DFT results

Task: estimate the PBE result for monoclinic Rb1 Sb2 (C2/m).
Answer: volume per atom 42.2 Å³/atom